Crystal & Space group & Case & Functional & Average binding energy Eb of Li in the voids of the host lattice [eV atom⁻¹] & Average Li intercalation voltage [V] & Volume expansion upon Li insertion [%] & Moles of Li atoms taken up per mole of host formula units & Energy above competing phases after full Li insertion [meV/atom] \\
\hline
YCr2O6 & No. 162 & element: Li & r2SCAN+U & 3.24 & 3.24 & 3.2 & 1 & 120 \\